We ran GGA-PBEsol on a (0001) slab of LuOF (R-3m) (18.6 Å film) and found that its ionization energy is 6.53 eV.
When a (001) thin film of NiB (about 9 Å thick, with P for the outermost B) is calculated with GGA-PBEsol, the mean distance to the nearest neighbour is 2.001 Å, the height between the outermost atoms is 8.435 Å and the distance from a replaced site to the nearest atom of the rest of the film is 2.190 Å.